{"formula": "MoCoAl10", "sg": "R-3", "case": "+2.4% biaxial strain in the (0001) plane, other dimensions held", "xc": "LDA", "density of states within about 0.4 eV of the Fermi level [states/eV per atom]": 0.487, "energy relative to the unstrained cell [meV/atom]": 11.71, "mean in-plane stress, positive in tension [GPa]": 5.106}
{"formula": "ZnSiN₂", "sg": "P3m1, no. 156", "case": "-0.5% uniaxial strain along [0001]", "xc": "GGA-PBEsol", "energy relative to the unstrained cell [meV/atom]": 0.320, "uniaxial stress, positive in tension [GPa]": -1.836}